Simulation summary

1. rhombohedral Sc2GaAlO6 (R3), neutral scandium vacancy (site 2 of 2), 40-atom simulation cell: PBEsol net spin moment of the cell 3 μB, largest spin moment on one atom 0.346 μB